First-principles data

When molybdenum (Im-3m) (biaxial tension, εxx = εyy, σzz = 0, z ⊥ (110)) is calculated with r2SCAN, the d(Mo–Mo) of the most stretched bond at a biaxial strain of 0% is 3.151 angstrom, the d(Mo–Mo) of the most stretched bond at a biaxial strain of 0.8% is 3.177 angstrom, the d(Mo–Mo) of the most stretched bond at a biaxial strain of 2% is 3.214 angstrom, the d(Mo–Mo) of the most stretched bond at a biaxial strain of 4% is 3.277 angstrom, the d(Mo–Mo) of the most stretched bond at a biaxial strain of 6% is 3.340 angstrom and the d(Mo–Mo) of the most stretched bond at a biaxial strain of 8% is 3.404 angstrom.